We ran optB88-vdW//rev-vdW-DF2 on breakdown of CF3C(O)CCO already adsorbed on rhodium (100) into CC(CF3)O* and CO* (remark: not checked against measurements) and found that its reaction energy (each species adsorbed separately) is -0.69 eV.
When CpIr(COD)* -> CpIr(cyclo[CCH2CH2CHCHCH2CH2CH])* + H* on iridium(100) (cod: 1,5-cyclooctadiene) is calculated with optB88-vdW//rev-vdW-DF2 (remark: this method puts whole depositions too far uphill; an adsorbate's ring lies on the surface, and has nearly left its metal), the reaction energy (each species adsorbed separately) is -3.19 eV.
We ran r2SCAN+rVV10//rev-vdW-DF2 on Ru(C6H6)(chd)* → Ru(cyclo[CCHCHCHCHCH])(chd)* + H* on Ru(0001), CO precoverage 7.5 nm⁻² (1.59 nm² cell, chd: 1,3-cyclohexadiene) (remark: this method puts whole depositions too far uphill; an adsorbate's ring lies on the surface, and has nearly left its metal) and found that its reaction energy (each species adsorbed separately) is -1.64 eV.
When the reaction SbH3(g) → SbH2* + H* (dissociative adsorption) at the two atoms of the upper terrace's last dimer (bare Si and bare Si) on clean Si(001)-(2×1) with rebonded SB steps (4.73 nm² simulation cell) is calculated with HSE06-D3(BJ)//r2SCAN+rVV10 (remark: not checked against measurements; the steps were kept buckled, though a level form with spins is lower in some methods), the reaction energy (from the separated reactants to the product) is -2.67 eV.
We ran r2SCAN+rVV10//rev-vdW-DF2 on the O-transfer step from adsorbed CCHCH2O to the Pt(111) surface, CCHCH2O* → CH2CHC* + O* (remark: not checked against measurements) and found that its reaction energy (each species adsorbed separately) is -0.28 eV.
When the etch step *HfCl + HCl(g) → *HfCl-Cl + H (on 1 O), where Cl is shared with Hf (HCl splitting its H-Cl bond; once the site has reacted with 1 HCl) on adsorbate-free m-HfO2(-111) (in-plane supercell area: 1.31 nm2) is calculated with HSE06-D3(BJ)//r2SCAN+rVV10 (remark: not checked against measurements; other bonds change too; the product isn't quite the equation's), the reaction energy (from the separated reactants to the product) is -1.05 eV.
When the surface reaction Hf(CH3)_ads → Hf(CH2)_ads + H_ads on HfN(100), Hf/N termination is calculated with r2SCAN+rVV10//rev-vdW-DF2 (remark: this method puts whole depositions too far uphill), the reaction energy (each species adsorbed separately) is -0.21 eV.
We ran HSE06-D3(BJ)//r2SCAN+rVV10 with a CCSD(T) cluster correction on the etch step (*Ge)SiF3 → *GeF + SiF2(g) (SiF2 leaving) on Ge(111) with a monolayer of H (one on each outermost Ge atom) (lateral cell size: 1.25 nm²) (remark: r2SCAN+rVV10 missed its lab check on desorption) and found that its reaction energy (to the separated products) is 3.06 eV and its desorption energy of the gaseous product is 0.38 eV.
When the reaction Si3H8* → SiH3SiHSiH3* + H* on Si-terminated MnP-type RhSi(011) (axes b < a < c) precovered with 12.6 Si per nm² (1.58 nm² cell) is calculated with r2SCAN+rVV10//rev-vdW-DF2 (remark: not checked against measurements; the search may have missed a lower arrangement of the layer), the reaction energy (each species adsorbed separately) is -1.05 eV.
We ran r2SCAN+rVV10//rev-vdW-DF2 on the reaction Zr(CH3CH(CH2)CH3)Cl3* → Zr(CH3C(CH2)CH3)Cl3* + H* on Al-terminated D023-ZrAl3(110) (remark: this method puts whole depositions too far uphill) and found that its reaction energy (each species adsorbed separately) is 0.06 eV.
When the reaction Ni(iPr-dad)* → Ni* + iPr-dad* on Ni/Si-terminated NiSi(010) (axes b < a < c) (iPr-dad: 1,4-diisopropyl-1,4-diazabutadiene) is calculated with optB88-vdW//rev-vdW-DF2 (remark: this method puts whole depositions too far uphill; the surface itself rearranges), the reaction energy (each species adsorbed separately) is -0.25 eV.
We ran RPBE//rev-vdW-DF2 on the reaction MoCl5* + SiH3* → MoCl4* + SiH3Cl* on Mo/Si-terminated tetragonal MoSi2(110) (remark: this method puts whole depositions too far uphill) and found that its reaction energy (each species adsorbed separately) is -0.35 eV.
When the reaction SiBr* → Br* + Si* on Si-terminated ZrSi2(021) (axes c < a < b) is calculated with optB88-vdW//rev-vdW-DF2 (remark: not checked against measurements), the reaction energy (each species adsorbed separately) is -0.50 eV.
We ran rev-vdW-DF2//r2SCAN+rVV10 on the etch step *NiBr + *Br → NiBr2(g) (the Ni is an adatom, and takes Br from the terrace) on NiAl(110) with 4.3 Br per nm² on its terrace (0.92 nm² cell) (remark: not checked against measurements) and found that its reaction energy (to the adsorbed product in its lowest form found) is -0.15 eV.
When adsorbed CH3C(C)NC(CH2)NC(CH2)CH2 splitting into adsorbed CH3C(C)NCCH2 and CH2C(CH2)N on the η2-CuAl(001) slab (Al/Cu-terminated, axes b < c < a) is calculated with optB88-vdW//rev-vdW-DF2 (remark: not checked against measurements), the reaction energy (each species adsorbed separately) is -0.75 eV.
We ran rev-vdW-DF2 on the reaction (Cp)* → CHCHCHCHCH* on Al-terminated Ni2Al3(10-11) (remark: not checked against measurements) and found that its reaction energy (each species adsorbed separately) is 0.20 eV.
We ran r2SCAN+rVV10 on the etch step (*Si)2GeCl2 → the surface without it + GeCl2(g) (GeCl2 leaving; once the site has reacted with 1 HCl) on Si0.5Ge0.5(100)-(2×1):Cl (one Cl per dimer atom) (at the Ge that starts bonded to Cl at 2.17, Cl at 2.19, Si at 2.41 and Si at 2.43 Å, whose 2.43 Å bond breaks, whose 2.41 Å bond breaks, 1.22 nm² cell) (remark: this method missed its lab check on desorption; includes the strain of a crowded layer; one random arrangement of the alloy) and found that its reaction energy (to the separated products) is 2.13 eV and its desorption energy of the gaseous product is 0.58 eV.
We ran r2SCAN on r2SCAN+rVV10 geometries on the reaction Si-Si + NH3 → Si-NH2 + H-Si of one molecule with one Si-Si bond in Si-rich hydrogenated amorphous silicon nitride (a-SiN:H, 13 at.% H, Si52N56H16 supercell) (one bond (d = 2.37 Å) picked for its low-lying product, attacked Si with 3 N and 1 Si neighbours, leaving Si with 3 N and 1 Si neighbours at 98°, 98°, 117° to the bond) (remark: the same calculation in r2SCAN+rVV10 missed its lab check on reaction energies; the glass is a bond-switching model) and found that its reaction energy (from the free gas and the empty glass, negative if favourable) is -2.20 eV.
When the etch step (*NH)(*O)2SiF + HF(g) + NH3(g) → (*O)2SiF2···*NH2 + NH3(g) (HF adding across the Si-N back bond, with NH3 as the proton's relay; NH in place of one of the site's O neighbours) on α-cristobalite SiO2(101) with 4.9 single Si-OH groups per nm² (in-plane supercell area: 1.63 nm2) is calculated with ωB97M-V//r2SCAN+rVV10 with a CCSD(T) cluster correction (remark: not checked against measurements), the reaction energy (from the separated reactants to the separated products) is -0.44 eV, the reaction energy (from the separated reactants to the adsorbed products, before desorption) is -1.00 eV and the desorption energy of the gaseous product is 0.56 eV.